Task: estimate the r²SCAN result for an In atom (bonded to 5 O; 2.97 Å from the defect) at an O vacancy holding one H (charge -1; as H on metal; the missing O was bonded to 4 In; nearest metals In at 1.9 Å, In at 2.0 Å, In at 2.5 Å, In at 2.7 Å and Ga at 3.6 Å) in underdense amorphous InGaZnO4 of density 5.53 g/cm³ (remark: such values missed their lab check, which had only other elements; a learned potential made the glass; metals trap two of the electrons, and in HSE06 such forms are almost never as stable as charge +1; includes a lasting rearrangement of the glass; the sign means little, as η is near 1).
Answer: quadrupole coupling C_Q of ¹¹⁵In -290 MHz and field-gradient asymmetry η 0.99